- trigonal ordered WS0.5SeTe0.5 [P3m1, trigonal], P3m1-ordered, unlike-pair fraction 9%: r²SCAN+D3(BJ) cell volume per atom 20.9 Å^3/atom